Simulation summary

With rev-vdW-DF2, we obtain for the reaction SiCl2CH3* → CH3* + SiCl2* on Ni/Si-terminated NiSi(010) (axes b < a < c) a C-Si distance in the transition state (breaking bond) of 2.09 Å, a magnitude of the transition state's imaginary frequency (rigid slab) of 156 cm-1, a net Bader charge on the adsorbate in the transition state of -0.25 e and a zero-point correction to the forward barrier of -0.05 eV.
With rev-vdW-DF2, we obtain for the reaction SiH3CH3* → CH3* + SiH3* on Si-terminated PtSi(011) (axes b < a < c) precovered with 15.8 Si per nm² (1.58 nm² cell) (remark: the search may have missed a lower arrangement of the layer) a C-Si distance in the transition state (breaking bond) of 2.24 Å, a magnitude of the transition state's imaginary frequency (rigid slab) of 325 cm-1, a net Bader charge on the adsorbate in the transition state of -0.08 e and a zero-point correction to the forward barrier of -0.05 eV.
With rev-vdW-DF2, we obtain for the reaction SiHCH3* → CH3* + SiH* on Co/Si-terminated CoSi2(110) a C-Si distance in the transition state (breaking bond) of 2.41 Å, a magnitude of the transition state's imaginary frequency (rigid slab) of 195 cm-1, a net Bader charge on the adsorbate in the transition state of -0.02 e and a zero-point correction to the forward barrier of -0.02 eV.
With rev-vdW-DF2, we obtain for SiCH3(ads) + H(ads) → CH4(ads) + Si(ads) on Si-terminated Mo5Si3(110) (remark: a lower path, on which other bonds change too, may exist) a C-Si distance in the transition state (breaking bond) of 2.21 Å, a C-H distance in the transition state (forming bond) of 1.49 Å, a magnitude of the transition state's imaginary frequency (rigid slab) of 1248 cm-1, a net Bader charge on the adsorbate in the transition state of 0.04 e and a zero-point correction to the forward barrier of -0.08 eV.
With rev-vdW-DF2, we obtain for the dissociation of adsorbed SiI3CH3 into adsorbed CH3 and SiI3 on Si-terminated hexagonal MoSi2(10-11) a C-Si distance in the transition state (breaking bond) of 2.52 Å, a magnitude of the transition state's imaginary frequency (rigid slab) of 241 cm-1, a net Bader charge on the adsorbate in the transition state of -0.36 e and a zero-point correction to the forward barrier of -0.05 eV.